{"formula": "Ta2Sb3S4", "sg": "P-1, #2", "xc": "r²SCAN+D4", "bulk modulus [GPa]": 39}
{"formula": "Ba4Bi2Se", "sg": "I-42d, #122", "xc": "DFT-r2SCAN", "bulk modulus [GPa]": 26}
{"formula": "ZrGaAlSi", "sg": "I-4m2", "xc": "DFT-r2SCAN", "bulk modulus [GPa]": 116}
{"formula": "BeAl2Si2O8", "sg": "I41/acd, #142", "xc": "DFT-r2SCAN", "bulk modulus [GPa]": 223}
{"formula": "LiAuGa2O4", "sg": "P-3m1", "xc": "DFT-r2SCAN", "bulk modulus [GPa]": 154}
{"formula": "K2PbZnO4", "sg": "P2/c, #13", "xc": "DFT-r2SCAN", "bulk modulus [GPa]": 93}
{"formula": "Y12RuTa3O28", "sg": "P2, #3", "xc": "DFT-r2SCAN", "bulk modulus [GPa]": 148}
{"formula": "La4ScAu2Bi", "sg": "I4/mcm", "xc": "r²SCAN+rVV10", "bulk modulus [GPa]": 52}
{"formula": "Na2La2Hg3", "sg": "I4/mmm", "xc": "r²SCAN+rVV10", "bulk modulus [GPa]": 31}
{"formula": "Y2Be2O5", "sg": "C2/c, #15", "xc": "DFT-r2SCAN", "bulk modulus [GPa]": 164}
{"formula": "NbMoC", "sg": "P3m1, #156", "xc": "DFT-r2SCAN", "bulk modulus [GPa]": 254}
{"formula": "Al13AsP10S3", "sg": "P3, #143", "xc": "r²SCAN+rVV10", "bulk modulus [GPa]": 74}